Computed values

Al4GaN5 in I-4m2 / PET-OMAD-S+D3(BJ) (machine-learned potential) / bulk modulus B 199 GPa
MoIr<sub>3</sub>Pt<sub>2</sub> intermetallic in No. 12 / PBEsol / bulk modulus B 340 GPa
EuAgTeF in P4/nmm / r2SCAN / bulk modulus B 53 GPa
SrMnSO6 in P312 / HSE06 / bulk modulus B 133 GPa
TiCdMg<sub>2</sub> intermetallic in No. 123 / PET-MAD-S 1.6 (machine-learned potential) / bulk modulus B 63 GPa
indium gallium aluminum arsenide In<sub>2</sub>GaAlAs<sub>4</sub> in No. 156, on the lattice of In2GaAlP4 / PET-OMAD-S (machine-learned potential) / bulk modulus B 96 GPa
Zr3CP in Cmcm / r2SCAN / bulk modulus B 166 GPa
vanadium tantalum oxide VTaO<sub>4</sub> in No. 13 / r2SCAN / bulk modulus B 221 GPa
scandium indium selenide ScInSe<sub>2</sub> in No. 166 / SevenNet-0 (machine-learned potential) / bulk modulus B 38 GPa
BrCdCl<sub>2</sub>Cs in No. 123 / LDA / bulk modulus B 41 GPa
calcium iridium zinc silicide Ca<sub>2</sub>Ir<sub>4</sub>ZnSi<sub>3</sub> in No. 115 / PBEsol / bulk modulus B 162 GPa
manganese aluminum germanide Mn<sub>6</sub>AlGe in No. 187 / r2SCAN (remark: not the ground state) / bulk modulus B 56 GPa
cesium beryllium phosphide CsBe<sub>4</sub>P<sub>3</sub> in No. 123 / PBEsol / bulk modulus B 57 GPa
VRuPd2 in P4/mmm / PET-OMat-S (machine-learned potential) / bulk modulus B 213 GPa
Y2Pd2In in P4/mbm, on the lattice of Np2Pd2In / r2SCAN / bulk modulus B 74 GPa
PdPt<sub>2</sub>Al<sub>4</sub> intermetallic in No. 12 / SevenNet-0 (machine-learned potential) / bulk modulus B 111 GPa
scandium thallium selenide ScTlSe<sub>2</sub> in No. 166 / PET-OMat-S (machine-learned potential) / bulk modulus B 43 GPa
chromium palladium arsenide CrPd<sub>5</sub>As in No. 123 / PET-OMat-S (machine-learned potential) (remark: not the ground state) / bulk modulus B 146 GPa
Fe2BiO in I41/amd / CHGNet 0.3.0 (machine-learned potential) / bulk modulus B 119 GPa
BaZn2As2 in P-3m1 / PBEsol / bulk modulus B 58 GPa
In3GaN4 in Pm-3m / PBEsol / bulk modulus B 186 GPa
ZrCrAl<sub>6</sub> intermetallic in No. 123 / PET-OMat-S (machine-learned potential) / bulk modulus B 103 GPa
AsB<sub>6</sub>NP<sub>4</sub> in No. 156 / PET-MAD-S 1.6 (machine-learned potential) / bulk modulus B 172 GPa
TiAl<sub>6</sub> intermetallic in No. 12 / EAM (force field) / bulk modulus B 62 GPa